Formula; Symmetry; Case; Method; Remark; Result
aniline adsorbed on bare Ru(0001); -; coverage 0.99 per nm², intact; r²SCAN+rVV10; -; "net charge of the adsorbed species by Bader partitioning -0.29 e; ΔΦ_ads -1.56 eV"
BCl on Mo(110); -; -; rev-vdW-DF2; -; "smallest bond length between B of the adsorbate and Mo of the surface 2.20 Å; internal B-Cl bond length of the adsorbate 1.77 Å"
Mg-doped rutile TiO2 with 1 Mg replacing Ti and 1 O vacancy per 12 formula units; -; lowest arrangement found, stress-free, space group Pm, the ideal rutile cell's axes a ≤ b, single domain at 0 K and fixed strain; r²SCAN+rVV10 with PBEsol's Born charges and ε∞; "this method missed its lab check; a very soft mode makes the permittivity uncertain along one axis; the cell is polar, so this may be a frozen ferroelectric's response; undoped rutile TiO2 comes out much too soft"; "smallest eigenvalue of the static dielectric tensor 102; intermediate principal static dielectric constant 111; static dielectric constant ε_s (largest principal component) 331"
Ta; Im-3m, #229; unsupported nanowire of diameter 1.24 nm with its axis along [111], made, 19 atoms/cell, 300 K, I ∥ wire axis; PBEsol + non-self-consistent spin-orbit coupling on rescaled r²SCAN geometries; "not checked against measurements; functionals differ widely on its moments"; "ballistic conductance at E − E_F = -0.2 eV 12.2 G₀; ballistic conductance at E − E_F = -0.1 eV 14.2 G₀; ballistic conductance at E − E_F = +0.1 eV 12.8 G₀; ballistic conductance at E − E_F = +0.2 eV 12.6 G₀"
Rh; Fm-3m; Si on Rh's site at the 1/2⟨110⟩ 60° dislocation, Burgers vector 1/2⟨110⟩, line along ⟨110⟩, glide plane (111), one defect per 8.0 Å of line; DFT (PBEsol); -; "shortest interatomic distance to Si in the bulk crystal 2.64 Å; q_Löwdin(Si), bulk -0.22 e"
silicon dangling bond back-bonded to three oxygen atoms near the interface of SiO2 with Si(001); -; 3.1 Å into the amorphous SiO2 from interface 1, total charge 0, reaction: Si• + H2 → Si-H + H; r²SCAN+rVV10; "one path at one site in one model; an end point may not be fully relaxed; the products have a lower arrangement; the same calculation in HSE06 missed its lab check"; E_FS − E(DB⁰) − E(H2, gas) 0.22 eV
the reactant complex of the gas-phase addition RuOF4 + CH3OH → Ru(CH3O)(OH)F4; -; singlet; ωB97X-D3(BJ); -; "d(H–O) for the bond broken by the reaction 0.97 Å; H–O Mayer BO (bond cleaved in the reaction) 0.93; r_Ru–O (bond formed during the reaction) 2.17 Å; Ru–O Mayer BO (bond made in the reaction) 0.45; r_H–O (bond formed during the reaction) 3.19 Å; H–O Mayer BO (bond made in the reaction) 0.00"
tetragonal (P42/nmc) HfO2 with In on 6.25% of the cation sites and compensating vacancies on 1.56% of the O sites; -; clamped to the polar phase's (111) plane at 0% biaxial strain, in its own lowest orientation, one quasi-random Hf30In2O63 cell; DFT (LDA); "not checked against measurements; the tetragonal cell is distorted, and is tetragonal only on average"; "smallest of the three pseudocubic lattice parameters 5.010 Å; intermediate pseudocubic lattice parameter 5.030 Å; maximum pseudocubic lattice parameter 5.125 Å"
clean silicon (100) surface with buckled Si-Si dimers and p(2×2) periodicity; -; etch step SF6(g) → 3 F (each on 1 Si) + SF3 (on 1 Si) (SF6 breaking its S-F bond), surface unit cell of 1.18 nm²; transition-state theory on HSE06-D3(BJ)//r²SCAN+rVV10; not checked against measurements; "lg(r/s⁻¹) per free surface site at 25 °C, starting from the gas at a pressure of 1 Torr -4.6; lg(r/s⁻¹) per free surface site at 250 °C, starting from the gas at a pressure of 1 Torr -1.3; lg(r/s⁻¹) per free surface site at 600 °C, starting from the gas at a pressure of 1 Torr 0.7; log10 of the rate constant (s⁻¹) from the adsorbed state at 25 °C 1.7; log10 of the rate constant (s⁻¹) from the adsorbed state at 250 °C 6.5; log10 of the rate constant (s⁻¹) from the adsorbed state at 600 °C 9.1"
Zr; P63/mmc; Ag migration by the interstitial mechanism; PBEsol on r²SCAN geometries; not checked against measurements; E_sol of Ag at the highest saddle point (μ_Ag = E_bulk) 2.56 eV
gaseous (CH2SiCl2)2; -; name: 1,1,3,3-tetrachloro-1,3-disilacyclobutane; binary-encounter-Bethe (BEB) theory on Hartree-Fock orbitals with an ωB97M-V threshold; not checked against measurements; "100 eV total electron ionisation (EI) cross-section 20.9 Å²; 200 eV total electron ionisation (EI) cross-section 16.2 Å²; 500 eV total electron ionisation (EI) cross-section 9.30 Å²; 1000 eV total electron ionisation (EI) cross-section 5.58 Å²"
α-Al2O3; R-3c, #167; Se substitutional on O, net magnetization 1 μB (q = +5), 0 μB (q = +4); HISS; "it has rearranged away from the named sites; an unsure charge correction; such barriers missed their lab check, and real ones can be far lower"; "ΔE_b for hole capture, q = +4 (classical, from potential energy curves along the configuration coordinate) 0.01 eV; Marcus activation energy for hole capture by the defect in charge state +4 0.01 eV"
indium antimonide InSb; F-43m, #216; (110) antiphase boundary, slid off the ideal structure parallel to the fault plane, biaxially compressed by 2% in that plane; HSE06 on r²SCAN geometries; "not checked against measurements; the cell has little or no gap"; fault energy per unit area 242 mJ/m²
amorphous gallium-zinc oxide (5:1 Ga:Zn); -; "O vacancy holding one H (charge 0; as H on metal; the missing O was bonded to 3 Ga; nearest metals Ga at 1.9 Å, Ga at 1.9 Å, Ga at 2.0 Å, Ga at 3.6 Å and Zn at 3.7 Å)"; hybrid DFT (HSE06); "not checked against measurements; a learned potential made the glass"; ΔE vs. the mean of the q+1 and q−1 charge states (state q never stable if ΔE > 0) 0.87 eV
intermetallic Sc3MgRu2; P4/mmm, #123; -; r²SCAN with spin–orbit coupling; not checked against measurements; "Sharvin conductance per unit area through the (001) plane 0.552 ×10¹⁵ S/m²; Sharvin conductance per unit area through the (100) plane 0.521 ×10¹⁵ S/m²; Sharvin conductance per unit area through the (110) plane 0.591 ×10¹⁵ S/m²; Sharvin conductance per unit area through the (101) plane 0.567 ×10¹⁵ S/m²; Sharvin conductance per unit area through the (111) plane 0.605 ×10¹⁵ S/m²; average Sharvin conductance per unit area over all plane orientations 0.604 ×10¹⁵ S/m²"
superlattice of alternating (110) layers of rock-salt MgO and BeO; -; stacking: 1/1 cation planes, applied stress: none, space group: P21; DFT (PBEsol); "not checked against measurements; the rock-salt cell is probably only metastable"; calculated band gap 4.70 eV